Calculated properties

first intermediate of Si-Si bond rupture in the silicon model cluster Si(SiH3)F2-SiH3 by HF2⁻ in water, 6 further explicit waters, etchant at 1 mol/L, associative path; at this point: adduct / B3LYP-D4/C-PCM / Si-Si distance (bond to the leaving group): 2.353 Å
second intermediate in the aqueous cleavage of the Si-Si bond of SiH(SiH3)(OH)-SiH3 (a cluster model of silicon) by water (helped by NH3), 3 further explicit waters, etchant at 1 mol/L, associative path; at this point: with the bond broken and a new group on the center / B3LYP-D4/C-PCM / Si-Si distance (bond to the leaving group): 4.063 Å
second transition state in the aqueous cleavage of the Si-Si bond of SiH3-SiH3 (a cluster model of silicon) by water, 6 further explicit waters, in pure water, associative path; at this point: Si-Si breaks / B3LYP-D4/C-PCM / Si-Si distance (bond to the leaving group): 3.042 Å / magnitude of the imaginary frequency: 50 cm-1
second transition state of Si-Si bond rupture in SiF3-SiH2SiH3, modelling silicon, by F⁻(aq), 3 further explicit waters, etchant at 1 mol/L, associative path; at this point: Si-O forms / B3LYP-D4/C-PCM / Si-Si distance (bond to the leaving group): 2.355 Å / magnitude of the imaginary frequency: 77 cm-1 / Si-O distance (forming bond): 2.576 Å / angle between the forming bond and the bond to the leaving group: 77 degrees